Ac2O3 (P-3m1): calculated and measured properties

Density
- measured: 9.19 g/cm³ (hexagonal La2O3 type, X-ray diffraction)
- calculated, DFT (PBE): 8.97 g/cm³
- calculated, hybrid DFT (HSE06): 9.16 g/cm³
- calculated, DFT (r2SCAN): 9.09 g/cm³
- calculated, r2SCAN+rVV10: 9.19 g/cm³
- calculated, DFT (PBEsol): 9.362 g/cm³